Task: estimate the GW (G₀W₀@HSE06) result for In2TaNbO8 (P2).
Answer: theoretical bandgap energy 5.46 eV